Q: What does r2SCAN give for yttrium monosilicide [P2₁/m, No. 11]?
A: The mean density of states in a window of roughly ±0.4 eV centred on EF is 0.491 states/eV per atom, the Hill shear modulus is 70.32 GPa, the aggregate Young's modulus Y (VRH) is 168.6 GPa, the Hill-averaged Poisson ratio is 0.199, the longitudinal wave velocity of the polycrystalline aggregate is 6.467 km/s and the transverse acoustic velocity vT in polycrystalline form is 3.966 km/s.

Task: estimate the BEEF-vdW result for the (110) surface of Sc3NiZn2 [P4/mmm] (9.1 Å film).
Answer: work function Φ 3.81 eV

Q: What does rVV10 give for P substituting for S in SnPt2SSe5 [P3m1] (1 in 4)?
A: The energy of substitution is 0.56 eV.

Q: What does evGW@r2SCAN give for Ba4 Br1 H1 N2 [R3̄m, No. 166]?
A: The calculated max. energy gap near EF is 2.280 eV and the calculated HOMO-LUMO gap is 2.280 eV.

Q: What does HSE06 give for O on the N site (next to 3 Mg and 3 Mo) in Mg1 Mo2 N4 Zn1 [P3̄m1, No. 164] (1 in every 16 substituted)?
A: The calculated max. energy gap near EF is 1.049 eV and the calculated HOMO-LUMO gap is 0.000 eV.

Task: estimate the vdW-DF-C09 result for the Co5 Fe1(110) surface [P4/mmm, No. 123] (film thickness 3.5 Å).
Answer: calculated electronic band gap 0.00 eV

Q: What does PBEsol give for Al3 Pt1 Ta1 Ti1 [Amm2, No. 38] (remark: without LO-TO splitting)?
A: The highest-frequency Γ mode without LO–TO splitting is 360 cm⁻¹.

Q: What does r2SCAN+SOC give for N on the C site in C2 Hf4 Sb1 Te1 [P6̄m2, No. 187] (1 in every 8 substituted)?
A: The mean density of states in a window of roughly ±0.4 eV centred on EF is 0.300 states/eV per atom.